First-principles data

BiAlO3 (P212121) was studied in r²SCAN, where its crystal density equals 6.28 g/cm³, its formation energy with respect to competing phases equals 138 meV atom⁻¹ and its cohesive energy per atom equals 5.04 eV/atom. Measurements on BiAlO3 (perovskite, R3c) find a density of 8.201 g/cm³ (from unit-cell volume). Within r²SCAN, RaI2 (Fm-3m, No. 225) is found to have a bulk modulus B_0 of 20 GPa. NiPt2Cd (P4/mmm, No. 123) was studied in r²SCAN, where its crystal density equals 15.45 g/cm³, its formation energy with respect to competing phases equals 93 meV atom⁻¹, its cohesive energy per atom equals 4.45 eV/atom and its N(E_F) equals 0.61 per eV per atom. Within r2SCAN+rVV10, Na12Mg2W3O17 (-115) (P-1, No. 2) is found to have a VBM depth below vacuum of 3.74 eV. BaTi5GaN2 (Cmcm, No. 63) was studied in the learned potential PET-MAD, at its own relaxed structure and not DFT's, where its equilibrium volume predicted by a machine-learned interatomic potential equals 18.59 A^3/atom, its MLIP formation energy (MLIP-relaxed structures) equals -1.055 eV/atom and its ML-potential decomposition energy (negative if stable, all structures relaxed with the same potential) equals 85 meV atom⁻¹. Within r²SCAN, BaY2TiO6 (C2/m) is found to have a crystal density of 5.61 g/cm³, a formation energy with respect to competing phases of 80 meV atom⁻¹ and a cohesive energy per atom of 6.76 eV/atom. Within HSE06, Ge3ReO8 (Pmn21) is found to have a calculated E_g (direct) of 1.67 eV, a crystal density of 7.57 g/cm³ and a formation energy with respect to competing phases of 39 meV atom⁻¹. A-type Y2O3 (P-3m1) was studied in r²SCAN, where its ion-clamped dielectric constant (r²SCAN) equals 4.11. In the lab, Y2O3 (Ia-3) shows an electronic permittivity of 3.7 (square of refractive index).